Computed values

At the r²SCAN+rVV10 level, interstitial C in galena (PbS) (space group Fm-3m) shows a distance between C and its nearest neighbor S in the +4 charge state of 1.73 angstrom and a distance between C and its nearest neighbor S in the -1 charge state of 1.70 angstrom.